First-principles data

Task: estimate the SevenNet-l3i5 (machine-learned potential) result for CdAlSbTe (R3m, #160).
Answer: shear modulus (Hill average) 13.39 GPa, Young's modulus (Hill average) 35.83 GPa, elastic constant C11 58.02 GPa, elastic constant C12 29.81 GPa, elastic constant C13 22.69 GPa and elastic constant C33 64.46 GPa

Q: What does LDA give for C2H4N4 (Cc) (remark: doubtful: it includes the strain energy of another functional's geometry)?
A: The formation energy is -0.1 eV per atom.

Q: What does GGA-PBEsol give for MnO (R-3m, #166) (-3.6% biaxial (0001) strain at constant perpendicular cell length)?
A: The net magnetic moment is 0.0 μB per atom.

Q: What does MACE-MPA-0 (machine-learned potential) give for Ti2NiZn5 (I4/mmm, #139)?
A: The volume is 14 Å³ per atom.

Task: estimate the r²SCAN result for Ti3NbB4 (R-3m).
Answer: formation energy -0.5 eV per atom

Q: What does SCAN give for Fr2KInCl6 (Fm-3m)?
A: The formation energy is -2.0 eV per atom.

Task: estimate the TM result for KPtO6I (P312) (remark: doubtful).
Answer: mean electron effective mass 3.08 electron masses

Task: estimate the LAK result for Pd2AuAgSn4 (P-3m1, #164) (remark: doubtful: it includes the strain energy of another functional's geometry).
Answer: formation energy -0.1 eV per atom

Experimentally, unstrained HgSe (zinc blende, F-43m) has a hole mass of 0.78 m_e (single value).
Q: What does r2SCAN+D3(BJ) give for cinnabar-type HgSe (P3_221, #154) (sheared by +3.6% between the [11-20] and [1-100] axes)?
A: The hole mass (harmonic mean over directions) is 0.812 m_e, the median energy of the optical transitions is 3.756 eV, the energy relative to the unstrained cell is 1.578 meV/atom and the shear stress is 0.533 GPa.

Q: What does GGA-PBEsol give for LuSbO4 (I41/amd)?
A: The static dielectric constant is 13.

Q: What does r²SCAN give for Mg3Sn3Se4Te2 (C2/m, #12)?
A: The density is 5.297 g/cm³, the mean distance to the nearest neighbour is 2.875 Å, the lattice constant a is 13.10 Å, the lattice constant b is 5.991 Å, the lattice constant c is 8.364 Å and the β of the conventional cell is 107.2 °.

Task: estimate the WC result for ordered LiTaSe0.5Te1.5 (P3m1, #156) (under 2 GPa).
Answer: calculated band gap 0.6 eV

Task: estimate the r2SCAN-L result for Mn2AlSi (I4/mmm, #139) (antiferromagnetic order between adjacent (100) planes).
Answer: calculated band gap 0.0 eV

Task: estimate the mBEEF result for TaNi6Ga (P4/mmm, #123) (remark: doubtful: it includes the strain energy of another functional's geometry).
Answer: formation energy -0.4 eV per atom

Q: What does rVV10 give for C6H14P4O4Te2 (P-1, #2) (ε_biax = +1.2% in the (001) plane)?
A: The hole mass (harmonic mean over directions) is 2.234 m_e, the energy relative to the unstrained cell is 0.252 meV/atom and the mean in-plane stress, positive in tension is 0.246 GPa.

Task: estimate the HSE06 result for HfTi2W2N5 (R3m, #160).
Answer: calculated band gap 0.0 eV

Task: estimate the HSE06 result for RaSrSTe (R3m).
Answer: calculated band gap 2.5 eV

When VB2 (P6/mmm) is measured, the formation enthalpy is -203.8 kJ/mol (hexagonal, 298 K).
Q: What does HSE06 give for AlB2-type VB2?
A: The formation energy is -0.8 eV per atom.

Q: What does HSE06 give for MoPt2 (Immm, #71) (ε_biax = -2% in the (010) plane)?
A: The density of states within about 0.2 eV of the Fermi level is 0.474 states/eV per atom, the mean Fermi velocity is 6.779 10⁵ m/s, the energy relative to the unstrained cell is 17.93 meV/atom and the mean in-plane stress, positive in tension is -10.34 GPa.

Task: estimate the r²SCAN result for Ru3OsTe4Se4 (C2/m, #12) (under uniaxial strain of +0.75% in the [100] direction).
Answer: longest distance from Os to its first shell of neighbours 2.610 Å and mean transverse strain -0.197 %

Task: estimate the LAK result for ordered Sr0.25Ca0.75HfSb2 (R-3m, #166) (under 6 GPa).
Answer: density of states within about 0.4 eV of the Fermi level 0.194 states/eV per atom

Task: estimate the SCAN+rVV10 result for Zr2TiSe6 (P-31m, #162).
Answer: calculated band gap 0.3 eV

Task: estimate the LDA result for Ta2CrMn3 (R-3m, #166) (magnetic moments in a 120° arrangement) (remark: doubtful).
Answer: density of states within about 0.2 eV of the Fermi level 1.722 states/eV per atom and energy relative to the parallel start -0.002 meV per Mn atom

Task: estimate the r²SCAN result for CaZn3In (I4mm, #107) (ε_biax = +2% in the (100) plane).
Answer: lattice constant a 4.285 Å, lattice constant c 11.48 Å, density 5.536 g/cm³, mean distance to the nearest neighbour 2.698 Å, shortest distance from Zn to its first shell of neighbours 2.534 Å and longest distance from Zn to its first shell of neighbours 3.092 Å

Task: estimate the OFR2 result for YNi2Zn (Pmma) (+3.6% shear strain between [100] and [001]).
Answer: density of states within about 0.2 eV of the Fermi level 0.701 states/eV per atom

Q: What does LDA give for W2Re3S6Se4 (Cm, #8) (under 8 GPa)?
A: The density of states within about 0.4 eV of the Fermi level is 0.303 states/eV per atom.

Q: What does PET-OMat-S+D3(BJ) (machine-learned potential) give for Au3NbSe3Te (R3m)?
A: The elastic constant C44 is 19.14 GPa, the Poisson's ratio (Hill average) is 0.259, the longitudinal speed of sound in a polycrystal is 2.618 km/s, the transverse speed of sound in a polycrystal is 1.494 km/s and the elastic Debye temperature is 163.9 K.

Q: What does r²SCAN give for V3Mn2Al (P4/mmm)?
A: The volume is 12 Å³ per atom.

Task: estimate the r²SCAN result for Li2CrBr4 (C2/m) (on the lattice of Li2CrCl4).
Answer: calculated band gap 0.6 eV

Q: What does r²SCAN give for Sc5TiZn6 (Immm, #71)?
A: The density is 5.122 g/cm³, the mean distance to the nearest neighbour is 2.832 Å, the lattice constant a is 4.669 Å, the lattice constant b is 6.592 Å, the lattice constant c is 14.01 Å and the mean distance from the Sc site to its 14 nearest neighbours is 3.051 Å.

Q: What does MACE-MPA-0 (machine-learned potential) give for ordered Cd0.5Hg0.5Te (P4/mmm, #123)?
A: The bulk modulus is 42 GPa.

Task: estimate the r²SCAN result for MgHg2S3 (Cm, #8) (Cm ordering).
Answer: hole mass (harmonic mean over directions) 0.288 m_e, median energy of the optical transitions 4.904 eV and energy relative to the Cc order 2.124 meV/atom